Compound	Symmetry	Method	Remark	Mixing energy relative to Rh and Ag in the Fm-3m structure [meV per atom]
AgRh	No. 123	LDA	doubtful: the cell and its end members may not have kept one structure	353.7